[GFN1-xTB (tight binding)] 2H-silver, -3.6% biaxial strain in (0001), no Poisson relaxation: lowest optical phonon at the zone centre (negative if imaginary) = 68.01 cm⁻¹
[MACE-MPA-0 (machine-learned potential)] L12-ordered Fe3Pt, at p = 3 GPa: lowest optical phonon at the zone centre (negative if imaginary) = 131.4 cm⁻¹
[optB88-vdW] ordered AlAs0.5Sb0.5 (space group R3m, no. 160): lowest optical phonon at the zone centre (negative if imaginary) = 61.91 cm⁻¹
[PET-OMat-S (machine-learned potential)] PbZrO2Se (space group P4/mmm, no. 123), at p = 2.5 GPa: lowest optical phonon at the zone centre (negative if imaginary) = -183.8 cm⁻¹
[GGA-PBE] lanthanum niobate (LaNbO4) (space group P-4m2, no. 115): lowest optical phonon at the zone centre (negative if imaginary) = -233.6 cm⁻¹
[PET-OMat-S+D3(BJ) (machine-learned potential)] HfSnS2Se2 (space group P2/m, no. 10), (100)-plane biaxial strain: +1.5%: lowest optical phonon at the zone centre (negative if imaginary) = 44.45 cm⁻¹
[GGA-PBEsol] alpha2-trititanium aluminide: lowest optical phonon at the zone centre (negative if imaginary) = 142.8 cm⁻¹
[PET-MAD-S 1.6+D3(BJ) (machine-learned potential)] GaTe (space group R3m), on the lattice of GaSe: lowest optical phonon at the zone centre (negative if imaginary) = 51.39 cm⁻¹